DFT results

r2SCAN on HSE06 geometries predicts that W on Hf's site next to a vacancy of Hf in monoclinic HfO2 in P21/c (charge -1, spin 1/2, about C1 symmetry, nucleus: Hf with 7 O at 2.05 to 2.26 Å, 3.63 Å from the atom with the most spin) (remark: this charge is never the stable one; the isotropic part lacks core polarization) has an isotropic hyperfine coupling constant of ¹⁷⁷Hf of -2.14 MHz and an axial part (A∥ − A_iso)/2 of the ¹⁷⁷Hf hyperfine tensor of 0.08 MHz.